Calculated properties

| Crystal | System | Method | Remark | Result |
|---|---|---|---|---|
| solution-phase oxidation of the Ge-Ge linkage of GeH2(GeH3)-GeH3 (a molecular cluster representing germanium) by H2O2 together with HF in water | 3 further explicit waters, etchant at 1 mol/L, its parts already together, one-step oxidation | r2SCAN-D4/SMD//B3LYP-D4 | this method missed its lab check | Gibbs energy of the transition state relative to the separated reactants (2 Ge-O bonds form, Ge-Ge breaks, O-O breaks and 2 H transfers, 25 °C) 101.0 kJ/mol |
| aqueous oxidation of the Si-H bond of SiH(SiH3)2-H (a cluster model of silicon) by H2O2 with HF | 3 further explicit waters, etchant at 1 mol/L, its parts already together, one-step oxidation | PBE0-D3(BJ)/SMD//B3LYP-D4 | this method missed its lab check | Gibbs energy of the transition state relative to the separated reactants (Si-O forms, H-O forms, Si-H breaks, O-O breaks and 4 H transfers, 25 °C) 130.7 kJ/mol |
| the aqueous cleavage of the Zr-O bond of Zr(OH)3-OZr(OH)3 (a cluster model of ZrO2) by acid hydrolysis with H3O⁺ | 1 further explicit water, etchant at 1 mol/L, hydrolysis | r2SCAN-D4/SMD//B3LYP-D4 | this method missed its lab check; includes the metal's uptake of water; the metal may hold too few waters; with so few waters the separated reactants lie too high, so the etchant seems too reactive; forms with a further bridge, which can be much lower, were left out | Gibbs energy of the transition state relative to the separated reactants (Zr-O breaks, 25 °C) -17.9 kJ/mol; Gibbs energy of the product complex relative to the separated reactants (25 °C) -20.3 kJ/mol |
| silicon oxidation by aqueous H2O2 in the cluster approximation (Si-Si bond of Si(SiH3)F2-SiH3) | no further explicit waters, etchant at 1 mol/L, one-step oxidation | DLPNO-CCSD(T)/CBS//B3LYP-D4 plus ωB97M-V/SMD solvation | this method missed its lab check; a closed shell was kept, though an open one is lower | Gibbs energy of the transition state relative to the separated reactants (2 Si-O bonds form, Si-Si breaks, O-O breaks and H transfer, 25 °C) 115.6 kJ/mol |